With r²SCAN, we obtain for orthorhombic Ti$_2$MoSi$_6$ [C222, orthorhombic] a density of 4.849 g/cm³, a mean distance to the nearest neighbour of 2.537 Å, a lattice constant a of 4.677 Å, a lattice constant b of 8.128 Å, a lattice constant c of 6.489 Å and a mean distance from the Mo site to its 10 nearest neighbours of 2.650 Å. With r²SCAN, we obtain for rhombohedral LaPtAuIn [R3m, rhombohedral] a density of 11.55 g/cm³, a mean distance to the nearest neighbour of 2.861 Å, a lattice constant a of 4.735 Å, a lattice constant c of 14.35 Å and a mean distance from the La site to its 14 nearest neighbours of 3.380 Å. With r²SCAN, we obtain for tetragonal Zn$_3$PtGa$_4$ [P4/mmm, tetragonal] a density of 8.856 g/cm³, a mean distance to the nearest neighbour of 2.781 Å, a lattice constant a of 2.834 Å, a lattice constant c of 15.64 Å and a mean distance from the Zn site to its first shell of neighbours of 2.893 Å. Calculations on tetragonal CrMoPd$_8$ [P4/m, tetragonal] with r²SCAN (remark: not the ground state) yield a density of 11.19 g/cm³, a mean distance to the nearest neighbour of 2.731 Å, a lattice constant a of 6.196 Å, a lattice constant c of 3.863 Å and a mean distance from the Pd site to its 12 nearest neighbours of 2.760 Å.